Simulation summary

With HSE06 with spin-orbit coupling, we obtain for Ga$_{2}$ZnSiSb$_{4}$ (I$\bar{4}$2m, No. 121) an E$_{g}$ (HSE06+SOC) of 0.92 eV, a split-off energy Δ$_{0}$ at the valence-band maximum in HSE06 of 0.736 eV, a valence-band-edge spin splitting calculated with HSE06 of 1 meV, an α$_{R}$ (VBM, HSE06) of 0.17 eV Å, a HSE06 VB-edge uniaxial spin fraction of 51 % and an overall single-axis fraction of the VBM spin texture (HSE06) of 51 %.